P solute atom at the [1-10]-axis Σ11 symmetric tilt CSL boundary on the (113) plane of fcc Cu, 0.85 nm² per solute atom
functional: PBEsol
remark: the same calculation in r2SCAN missed its lab check
solute binding energy at the most stable site relative to a substitutional site in bulk Cu, negative if bound: -0.23 eV